* rhombohedral Na₂Ca₃Br₆Cl₂ (R3̄m, No. 166): r2SCAN+rVV10 electron mass (in the ab plane) 0.40 m_e, electron mass (along c) 0.43 m_e
* rhombohedral Ti-Co-Zn compound Ti₂Co₃Zn₂ (R3̄m, No. 166): r²SCAN plasma frequency 2.89 eV, rms Fermi velocity 2.73 ×10⁵ m/s, resistivity times mean free path 17.0 ×10⁻¹⁶ Ω m², lowest plasma frequency 2.84 eV, highest plasma frequency 2.99 eV, resistivity times mean free path along best axis 16.2 ×10⁻¹⁶ Ω m²
* monoclinic Ca-Ir-Zn-In compound CaIrZnIn (C2/m, No. 12): r²SCAN (remark: metallic, and in good metals electrons carry most of the heat) bulk over shear modulus 2.47, longitudinal sound speed 3.47 km/s, transverse sound speed 1.78 km/s, mean sound speed 1.99 km/s, Debye temperature 215 K, minimum lattice thermal conductivity 0.52 W/(m K)
* orthorhombic CsSbTeO₆ (Imma, No. 74): r2SCAN + SOC r2SCAN gap with the coupling 1.62 eV
* cubic Ba-Ru-In compound BaRuIn₃ (Pm3̄m, No. 221): r²SCAN interband ε2 (0.5 eV) 6.3, interband ε2 (0.75 eV) 6.8, interband ε2 (1 eV) 8.0, interband ε2 (1.25 eV) 12, interband ε2 (1.5 eV) 12, interband ε2 (2 eV) 19
* orthorhombic rubidium potassium platinum selenide RbKPtSe₂ (Imm2, No. 44): r2SCAN+rVV10 hole mass (along a) 0.82 m_e, hole mass (along b) 1.5 m_e, hole mass (along c) 36 m_e
* monoclinic C₁₂H₆KN₄O₂S (P2₁/m, No. 11): r2SCAN+rVV10 mean Bader basin volume (K) 20.5 Å³, mean Bader basin volume (C) 9.2 Å³, mean Bader basin volume (O) 18.9 Å³, mean Bader basin volume (N) 16.5 Å³, mean Bader basin volume (H) 6.9 Å³, mean Bader basin volume (S) 4.8 Å³
* Y2Fe2Ir3B4 (Fmmm): r²SCAN quadrupole coupling size (B) 1.03 MHz, highest NQR line (B) 0.561 MHz
* FeNiCu (P4/nmm): r²SCAN electrons per atom (filled shells, Fe 3d) 6.7, band centre from the Fermi level (filled shells, Fe 3d) -2.82 eV, electrons per atom (filled shells, Ni 3d) 8.9, band centre from the Fermi level (filled shells, Ni 3d) -1.93 eV, electrons per atom (filled shells, Cu 3d) 9.8, band centre from the Fermi level (filled shells, Cu 3d) -3.03 eV
* Ru2GeSi (P4/mmm): r²SCAN mean Bader basin volume (Ru) 15.1 Å³, mean Bader basin volume (Ge) 11.4 Å³, mean Bader basin volume (Si) 10.5 Å³
* orthorhombic lithium calcium arsenide LiCaAs (Pnma, No. 62): r²SCAN electron mass (along b) 0.38 m_e, electron mass (along c) 0.76 m_e, electron mass (along a) 1.3 m_e
* monoclinic Rh₃SiB (P2₁/m, No. 11): r²SCAN field gradient Vzz (Si) 2.30 ×10²¹ V/m², field gradient's asymmetry (Si) 0.54, field gradient Vzz (B) -1.18 ×10²¹ V/m², field gradient's asymmetry (B) 0.80, quadrupole coupling size (B) 1.16 MHz, highest NQR line (B) 0.638 MHz